Calculated properties

r²SCAN+rVV10 run on InGaSe3 (Cmc21) finished: mean Bader charge (In) = 1.25 e, mean Bader charge (Ga) = 1.07 e, mean Bader charge (Se) = -0.77 e
r2SCAN run on CaO12Sr3Ti4 (C2, no. 5) finished: mean Bader charge (Sr) = 1.62 e, mean Bader charge (Ca) = 1.63 e, mean Bader charge (Ti) = 2.33 e, mean Bader charge (O) = -1.32 e
r2SCAN run on O16Sr2Zr7 (R-3, no. 148) finished: mean Bader charge (Sr) = 1.62 e, mean Bader charge (Zr) = 2.68 e, mean Bader charge (O) = -1.37 e
r²SCAN+U run on CaCr2O4 (Pmmn) finished: mean Bader charge (Ca) = 1.61 e, mean Bader charge (Cr) = 1.82 e, mean Bader charge (O) = -1.31 e